First-principles data

DFT (PBEsol) predicts that the Si-terminated fluorite CoSi2(111) / 4 atomic planes of hcp Ti(0001) / Si-terminated fluorite CoSi2(111) junction (layers given from bottom to top, coincidence supercell of 7:12:7 surface cells, strain ≤ 1.5%, close-packed directions rotated by 11° then 11° from one crystal to the next, both leads in the same orientation) (remark: the same calculation in r2SCAN missed its lab check; an idealized interface; a layer is distorted or partly rebuilt) has a work of adhesion (between the lower CoSi2 and the Ti) of 4.13 J/m² and a work of adhesion (between the Ti and the upper CoSi2) of 4.25 J/m².
RPBE gives the C11b MoSi2(110) / 1 atomic plane of rock-salt TiN(001) / C11b MoSi2(110) junction (lowest layer named first, shared in-plane supercell holding 6:12:6 surface cells, peak strain 2.5%, angle between close-packed rows across the lower interface 3°, across the upper 3°) (remark: the same calculation in r2SCAN missed its lab check; an idealized interface; a layer is distorted or partly rebuilt) a work of adhesion (between the lower MoSi2 and the TiN) of 1.42 J/m².